DFT results

Formula & Space group & System & Method & Remark & Result \\
\hline
NiRhMo$_{2}$ (1 0 0) & I4/mmm, tetragonal & 5.6 Å film & r2SCAN meta-GGA & - & near-Fermi-level density of states (DOS, window half-width ≈ 0.2 eV) 1.092 states/eV per atom \\
MoIr & - & (110) film, about 10 Å thick ({100} on the underlying cubic axes), with Rh for the outermost Ir & vdW-DF-cx & - & near-Fermi-level density of states (DOS, window half-width ≈ 0.2 eV) 1.012 states/eV per atom \\
InAg$_{2}$Sr$_{2}$ (1 0 0) & C2/c, monoclinic & 15.4 Å film & HSE06 hybrid DFT & - & near-Fermi-level density of states (DOS, window half-width ≈ 0.2 eV) 0.491 states/eV per atom \\
VMo2 & C2/m & - & r2SCAN meta-GGA & - & near-Fermi-level density of states (DOS, window half-width ≈ 0.2 eV) 0.528 states/eV per atom \\
Cu$_{8}$Sb (1 1 0) & I4/mmm, tetragonal & 11.0 Å film & r2SCAN+SOC & - & near-Fermi-level density of states (DOS, window half-width ≈ 0.2 eV) 0.296 states/eV per atom \\
ZrHf$_{2}$N$_{2}$ (11$\bar{2}$0) & R3m, rhombohedral & 8.0 Å film & r2SCAN meta-GGA & - & near-Fermi-level density of states (DOS, window half-width ≈ 0.2 eV) 0.598 states/eV per atom \\
Ni$_{3}$Ge$_{2}$ (0001) & R$\bar{3}$m, rhombohedral & 6.1 Å film & HISS & - & near-Fermi-level density of states (DOS, window half-width ≈ 0.2 eV) 0.522 states/eV per atom \\
Al$_{4}$Ir$_{5}$W (1 1 0) & P4/mmm, tetragonal & 8.2 Å film & rev-vdW-DF2 & doubtful & near-Fermi-level density of states (DOS, window half-width ≈ 0.2 eV) 0.567 states/eV per atom \\
Zn$_{2}$AuTi (1 1 0) & Fm$\bar{3}$m, cubic & 8.7 Å film & SG4 & - & near-Fermi-level density of states (DOS, window half-width ≈ 0.2 eV) 0.668 states/eV per atom \\
Hf$_{2}$N & Pnnm, orthorhombic & - & DFT (PBEsol) & - & near-Fermi-level density of states (DOS, window half-width ≈ 0.2 eV) 0.430 states/eV per atom \\
MnFeB3 & Cmcm & - & HSE06 hybrid DFT & - & near-Fermi-level density of states (DOS, window half-width ≈ 0.2 eV) 0.263 states/eV per atom; spin polarisation near the Fermi level 2.69 %; maximum atom-resolved spin moment 3.033 μB \\
Hf2NbVN4 & Cm & (010) surface, 4.7 Å film & DFT (PBEsol) & - & near-Fermi-level density of states (DOS, window half-width ≈ 0.2 eV) 0.651 states/eV per atom \\
Hf3TaMn4 & P4/mmm & - & DFT (PBEsol) & - & near-Fermi-level density of states (DOS, window half-width ≈ 0.2 eV) 1.023 states/eV per atom; spin polarisation near the Fermi level -17.12 %; Hill-averaged shear modulus G$_{H}$ 81.50 GPa; polycrystalline Young's modulus (Hill) 212.4 GPa; elastic constant C$_{11}$ 343.3 GPa; elastic constant C$_{12}$ 104.4 GPa \\
ordered LaSe$_{0.8}$S$_{0.2}$ & I4/mmm, tetragonal & - & r2SCAN meta-GGA & - & near-Fermi-level density of states (DOS, window half-width ≈ 0.2 eV) 0.577 states/eV per atom \\
CeP2 & P21/c & (010) surface, 6.2 Å film & PBEsol+SOC & - & near-Fermi-level density of states (DOS, window half-width ≈ 0.2 eV) 2.060 states/eV per atom; maximum atom-resolved spin moment 0.420 μB; largest single-atom μ$_{orb}$ (magnitude) 0.573 μB \\
CuAgBa$_{2}$ & P2$_{1}$/m, monoclinic & - & r2SCAN meta-GGA & - & near-Fermi-level density of states (DOS, window half-width ≈ 0.2 eV) 0.740 states/eV per atom \\